Calculated properties

Compound & Space group & Case & Theory & Result \\
\hline
Al2Mo3TiC2 & P3m1 & - & PBEsol & a 3.003 Å; lattice constant c 13.42 Å \\
Pb2SeS & - & sheet & r2SCAN & a 4.310 Å; mean NN distance 2.724 Å; vertical height h between the lowest and highest atoms 2.883 Å; mean separation ⟨d⟩ between selenium and its 5 closest neighbors 2.997 Å; mean separation ⟨d⟩ between sulfur and its 5 closest neighbors 2.972 Å \\
2H graphite (carbon) & - & substitutional nitrogen impurity (site 1 of 2), x_N = 2.08% & rev-vdW-DF2 & a 2.463 Å; lattice constant c 6.570 Å; mean dopant-site bond length (CN = 3) 1.409 Å; relative variation of the volume per atom -1.275 % \\
TiVCo2Si2 & Pmn21 & - & PBE & a 3.622 Å; unit-cell edge length b 6.034 Å; lattice constant c 6.876 Å \\
NbTi2CN2 & Immm & substitutional molybdenum on the titanium site, x_Mo = 10% & PBEsol & a 3.032 Å; unit-cell edge length b 4.296 Å; lattice constant c 9.155 Å; mean dopant-site bond length (CN = 6) 2.170 Å; relative variation of the volume per atom 0.336 % \\
Pt2S2SeTe & P3m1 & substitutional gallium on the platinum site (next to 3 S and 3 Te), x_Ga = 12.5% & rev-vdW-DF2 & a 3.746 Å; lattice constant c 9.985 Å; mean dopant-site bond length (CN = 6) 2.631 Å; relative variation of the volume per atom 1.163 % \\
SnSi9 & Cm & - & r2SCAN & a 13.00 Å; unit-cell edge length b 3.920 Å; lattice constant c 9.610 Å \\
MoNbSe3Te & P3m1 & - & r2SCAN+rVV10 & a 3.444 Å; lattice constant c 13.23 Å \\
HgCdSe2 & P-4m2 & biaxially strained by +0.5% in the (001) plane & PBE & a 4.435 Å; lattice constant c 6.157 Å \\
Nb2AsP & Imm2 & S substituting for As, 1 in 9 & r2SCAN & a 3.373 Å; unit-cell edge length b 3.407 Å; lattice constant c 11.60 Å; mean dopant-site bond length (CN = 6) 2.570 Å; relative variation of the volume per atom -0.648 % \\
GeSi7C8 & R3m & substitutional nitrogen on the carbon site (site 2 of 8), x_N = 4.17% & r2SCAN & a 3.094 Å; lattice constant c 60.74 Å; mean dopant-site bond length (CN = 4) 1.942 Å; relative variation of the volume per atom -0.371 % \\
AlGaO3 & Cc & - & PBEsol & a 9.849 Å; unit-cell edge length b 5.614 Å; lattice constant c 5.010 Å \\
nickel bromide & - & ultrathin sheet & r2SCAN & a 3.665 Å; vertical height h between the lowest and highest atoms 2.835 Å \\
AlCuGe2P4 & I-4 & substitutional zinc on the aluminum site, 1 in every 4 substituted & PBE & a 5.434 Å; lattice constant c 10.86 Å; mean dopant-site bond length (CN = 4) 2.374 Å; relative variation of the volume per atom -0.202 % \\
NiCoHfSi2 & C2/m & - & r2SCAN & a 10.32 Å; unit-cell edge length b 3.702 Å; lattice constant c 7.387 Å; density 8.884 g/cm3; mean NN distance 2.353 Å; β (conventional cell) 111.1 degrees \\
cobalt disilicide & I4/mmm & substitutional tin on the silicon site, -1.2% biaxial strain in the (001) plane, 1/16 doping & PBE & a 3.743 Å; lattice constant c 5.594 Å; mean dopant-site bond length (CN = 4) 2.437 Å; relative variation of the volume per atom 2.792 % \\